Computed values

We ran rev-vdW-DF2 on Al(CH3)3 adsorbed on Mo(110) precovered with 10.7 O per nm² (1.12 nm² cell) (remark: an adsorbed state may be short-lived; it may split as it lands; the layer has a lower arrangement that the search missed) and found that its nearest surface Mo distance from adsorbate Al is 2.98 Å, its nearest surface Mo distance from adsorbate C is 2.44 Å, its nearest surface Mo distance from adsorbate H is 2.12 Å and its longest Al-C bond length in the adsorbate is 2.05 Å.